* Zn on Ru's site in amorphous Ru50Zr50, mean over sites: RPBE on r²SCAN geometries (remark: the same calculation in r2SCAN missed its lab check; a learned potential made the glass; some hops differ from the host atom's; sites were chosen for an easy hop of the host's atom) vacancy-hop activation energy relative to Ru self-diffusion (migration barrier difference minus binding energy) 0.07 eV
* In on Ru's site in amorphous Ru80P20, mean over sites: PBEsol on r²SCAN geometries (remark: the same calculation in r2SCAN missed its lab check; a learned potential made the glass; some hops end in hardly any well; only 2 sites gave a value; sites were chosen for an easy hop of the host's atom) vacancy-hop activation energy relative to Ru self-diffusion (migration barrier difference minus binding energy) -1.10 eV
* Y on Ru's site in amorphous Ru70Ta30, mean over sites: PBEsol on r²SCAN geometries (remark: the same calculation in r2SCAN missed its lab check; a learned potential made the glass; some hops differ from the host atom's; only 1 site gave a value; sites were chosen for an easy hop of the host's atom) vacancy-hop activation energy relative to Ru self-diffusion (migration barrier difference minus binding energy) -2.42 eV
* substitutional Ti on the Ru site in amorphous Ru<sub>72</sub>B<sub>28</sub>, arithmetic mean over sites: RPBE on r²SCAN geometries (remark: the same calculation in r2SCAN missed its lab check; a learned potential made the glass; some hops differ from the host atom's; only 1 site gave a value; sites were chosen for an easy hop of the host's atom) vacancy-hop activation energy relative to Ru self-diffusion (migration barrier difference minus binding energy) -0.50 eV
* substitutional Nb on the Ru site in amorphous Ru<sub>50</sub>Ta<sub>50</sub>, arithmetic mean over sites: PBEsol on r²SCAN geometries (remark: the same calculation in r2SCAN missed its lab check; a learned potential made the glass; only 1 site gave a value; sites were chosen for an easy hop of the host's atom) vacancy-hop activation energy relative to Ru self-diffusion (migration barrier difference minus binding energy) -0.57 eV